First-principles data

Task: estimate the DFT-PBEsol result for Co₂FeMn in P4/mmm.
Answer: calculated Eg 0.00 eV

Task: estimate the HSEsol result for Ti2WNi in Immm.
Answer: cell volume per atom 14.1 Å^3/atom

Q: What does DFT (r2SCAN) give for Al₅AsP₄ in Imm2?
A: The mh* (harmonic average over directions) is 0.449 m0, the G_Hill is 50.80 GPa, the Hill-averaged Young's modulus is 127.8 GPa, the Poisson's ratio νH in the Hill approximation is 0.258 and the empirical Vickers hardness estimate is 7.670 GPa.

Q: What does MACE-MPA-0 (machine-learned potential) give for Au₈NiPt in P4/m?
A: The cell volume per atom is 17.1 Å^3/atom.

Q: What does DFT (r2SCAN) give for TlSiP in R3m?
A: The cell volume per atom is 24.6 Å^3/atom.

Q: What does DFT-PBEsol give for scheelite-type AgIO₄?
A: The minimum optical phonon frequency ω_min at the Γ point (imaginary modes negative) is 59.03 cm^-1.

Q: What does hybrid DFT (HSE06) give for Y2Zn6Mg in P-3m1 (remark: doubtful: it includes the strain energy of another functional's geometry)?
A: The formation energy from the elements is -0.27 eV atom⁻¹.

Q: What does hybrid DFT (HSE06) give for BaGe₂PdSi in I4mm?
A: The C33 is 128.1 GPa, the C44 is 50.29 GPa, the Poisson's ratio νH in the Hill approximation is 0.283, the polycrystalline P-wave velocity is 4.510 km/s, the shear sound speed (polycrystalline) is 2.482 km/s and the θD from elastic constants is 299.0 K.